First-principles data

With PET-OMat-S (machine-learned potential), we obtain for ZnCd3Te4 in No. 38 an energy of formation of -0.5 eV per atom.
With HSE, we obtain for CdCaNaP in No. 216 an energy of formation of -0.4 eV per atom.